Calculated properties

r2SCAN with half a core hole gives an O atom (neighbours Ga at 1.92 Å (which has 5 O), Zn at 1.97 Å (3 O), In at 2.30 Å (5 O), In at 2.37 Å (6 O); 3.67 Å from the defect) at an O vacancy (charge +2; the missing O was bonded to 1 In, 1 Ga and 1 Zn; nearest metals Zn at 2.3 Å, Zn at 2.8 Å, Ga at 3.0 Å, Ga at 3.0 Å and In at 3.2 Å) in a-InGaZnO4 (cooling rate 3 K/ps) (1 eV broadening, energy scale calibrated to ZnO's measured peak) (remark: such values missed their lab check; a learned potential made the glass) a rising-edge energy at 0.25 Mb in the O K-edge absorption spectrum of 532.00 eV, an O K-edge XAS centroid (528–548 eV) of 538.40 eV, an E_peak (O K-edge XAS, peak 1 of 3) of 534.6 eV, an absorption peak position E_peak at the O K edge (peak 2 of 3) of 537.4 eV and an O K-edge XANES peak position (peak 3 of 3) of 545.0 eV.
r2SCAN with half a core hole gives an O atom (neighbours Ga at 1.85 Å (which has 4 O), Ga at 1.87 Å (4 O), Ga at 1.93 Å (4 O)) in amorphous form of Ga2O3 (defect-free, quenched sample 6, 1 eV broadening, energy scale calibrated to ZnO's measured peak) (remark: such values missed their lab check; a learned potential made the glass) a rising-edge energy at 0.25 Mb in the O K-edge absorption spectrum of 533.30 eV, an O K-edge XAS centroid (528–548 eV) of 539.37 eV, an E_peak (O K-edge XAS, peak 1 of 3) of 534.7 eV, an absorption peak position E_peak at the O K edge (peak 2 of 3) of 537.8 eV and an O K-edge XANES peak position (peak 3 of 3) of 542.8 eV.